Computed values

Q: What does RPBE//rev-vdW-DF2 give for *Ti(CH3)2 → *Ti(CH3) + *CH3 on the Si-terminated (111) facet of C54-TiSi2 (remark: the saddle is mainly another motion than the bond's breaking)?
A: The transition-state energy relative to the adsorbed reactant is 0.48 eV.